Computed values

r2SCAN+rVV10 run on O vacancy near the interface of HfO2 on SiO2 on Si(110), 0.3 Å into the amorphous SiO2 from interface 1, the upper (110) face of Si against SiO2, total charge 0, reaction: Si-Si + H2 → Si-H + H-Si (remark: one path at one site in one model; not checked against measurements) finished: relative energy of the initial state (zero: separated neutral site and H2 gas molecule) = -0.09 eV, transition-state energy, E_TS, with the bare neutral site and H2 in the gas phase as the energy zero = 1.09 eV, final-state energy relative to the isolated neutral site and gas-phase H2 = -1.22 eV
ωB97X-D3(BJ) run on gaseous SiF4(NHMe2), name: (dimethylamine)tetrafluorosilicon finished: minimum center–ligand bond length r(Si–F) = 1.607 Å, longest center-to-ligand Si–F distance = 1.612 Å, distance between the silicon and nitrogen atoms = 2.068 Å, narrowest F–Si–F angle = 96 deg, largest angle subtended at Si by two F atoms = 120 deg, smallest F–Si–N bond angle = 84 deg
HSE06-D3(BJ)//r2SCAN+rVV10 run on a-Al2O3 slab with 7.2 surface OH per nm², reaction O-H* + SiH3Me → O-SiH2Me* + H2 (SiH3Me = methylsilane), 1.11 nm² supercell (remark: not checked against measurements; one patch of a glass that a learned potential made; the slab has a lower form) finished: annealed-surface reaction energy, separated reactants to separated products = -0.80 eV
PBEsol on HSE06 geometries run on β-Si3N4 (P63/m), C on Si's site next to C on Si's site, charge +1, spin 1/2, about Cs symmetry finished: sum of C atomic spin populations = -0.01 electrons, sum of N atomic spin populations = 0.98 electrons, sum of Si atomic spin populations = 0.02 electrons
optB88-vdW//rev-vdW-DF2 run on Ni(tmeda)Cl adsorbed on Ni/Si-terminated NiSi(111), tmeda: tetramethylethylenediamine (remark: the same calculation in rev-vdW-DF2 missed its lab check) finished: reaction energy of formation from solid nickel and the gases CH4, NH3, HCl and H2 = 2.19 eV
hybrid DFT (HSE06) run on a-InGaZnO (In:Ga:Zn = 2:3:1) with one O atom replaced by Cl, averaged over sites (remark: a learned potential made the glass; not checked against measurements; the sites that gave a value needn't be typical) finished: energy change on filling the oxygen vacancy from ½Cl2 (charge 0 before and +1 after, Fermi level at the conduction band edge, negative if favourable) = -1.27 eV, energy change on filling the oxygen vacancy from ½Cl2 (charge +2 before and +1 after, Fermi level at the conduction band edge, negative if favourable) = -1.79 eV
HSE06 on r2SCAN+rVV10 geometries run on substoichiometric polar Pca2_1 HfO2 with uncompensated oxygen vacancies occupying 1.56% of the O sublattice, constrained to polar-phase (001) (ε_biaxial = -2%), own most stable orientation, Hf32O63 per cell (remark: not checked against measurements) finished: top of the occupied states relative to that of the polar orthorhombic Pca2_1 film, anion-aligned = 0.02 eV, CBM position referenced to the CBM of the polar Pca21 film, using anion alignment = -0.07 eV
PBE0-D3(BJ)/SMD//B3LYP-D4 run on Si–O bond rupture in the Si(NH2)(OH)2-OSiH3 cluster model of silicon oxynitride on reaction with H2O in aqueous medium, 3 additional explicit water molecules, pure water, associative mechanism (remark: this method missed its lab check) finished: Gibbs energy change ΔG for forming the prereaction complex from the separated reactants at 25 °C = 3.1 kJ mol⁻¹, ΔG‡(TS1) relative to separated reactants (Si–O formation + 2 H transfers, 25 °C) = 48.5 kJ mol⁻¹, free energy ΔG of the reaction intermediate referenced to infinitely separated reactants (adduct, 25 °C) = -10.3 kJ mol⁻¹, ΔG of TS2 vs. separated reactants (Si–O cleavage, 25 °C) = 55.3 kJ mol⁻¹, G(product complex) − G(separated reactants) at 25 °C = 9.0 kJ mol⁻¹
ωB97M-V//r2SCAN+rVV10 run on methylated amorphous SiO2 (a model of SiOCH), with 2.8 Si-CH3 and 1.4 OH per nm², reaction O-H* + RuCp2 → O-Ru(C5H5)* + CpH (RuCp2 = bis(cyclopentadienyl)ruthenium) at a full inhibitor layer of (dimethylamino)trimethylsilane (bound by SiMe3(NMe2) + H* → SiC3H9* + C2H7N; 0.7 per nm²), 1.45 nm² cell (remark: not checked against measurements; one patch of a glass that a learned potential made; the slab may have a lower form) finished: TS energy relative to separated reactants = 2.20 eV, activation energy E_a referenced to the adsorbed state = 2.89 eV, increase in TS energy caused by the inhibitor, relative to the uninhibited surface, each at its best site = 0.56 eV, adsorbed-product state energy with respect to the isolated reactants = 1.27 eV, overall energy change of reaction from isolated reactants to isolated products = 2.57 eV
DFT-PBEsol run on superlattice of alternating (001) layers of perovskite SrTiO3 and BaTiO3, 3 and 1 cation planes in turn, stress-free, space group Pc, pseudocubic axes a ≤ b, single domain at 0 K and fixed strain (remark: the same calculation in r2SCAN+rVV10 missed its lab check; a very soft mode makes the permittivity uncertain normal to the layers; functionals disagree over twofold along one direction; the cell is polar, so this may be a frozen ferroelectric's response; omits the quantum motion that keeps real SrTiO3 non-polar) finished: average static dielectric constant = 173, static permittivity ε_⊥ perpendicular to the layers = 187, ε_a(0) = 166, b-axis static dielectric constant = 166, c-axis static dielectric constant = 187
harmonic transition-state theory on rev-vdW-DF2 run on the reaction MoI* + H* → Mo* + HI* on Si-terminated tetragonal MoSi2(112) (remark: this method missed its lab check on barriers) finished: log10 of the forward rate constant in s⁻¹ at 200 °C, per site at unit coverages = -13.2, log10 of the forward rate constant in s⁻¹ at 300 °C, per site at unit coverages = -8.6, log10 of the forward rate constant in s⁻¹ at 400 °C, per site at unit coverages = -5.4, log₁₀(k_−1/s⁻¹), reverse step, per site with θ = 1 for each reacting adsorbate, T = 300 °C = 12.3
r2SCAN+rVV10 run on a free-standing (111) film of 8 cation layers cut from polar orthorhombic (Pca21) HfO2, polar axis c, with 4 × (O replaced by 2 F) on each face per 45 Å² cell (remark: not checked against measurements) finished: mean Bader charge of the cations in cation layer 7 from the face the polarization points toward = 2.68 e, mean Bader charge of the cations in cation layer 8 from the face the polarization points toward = 2.74 e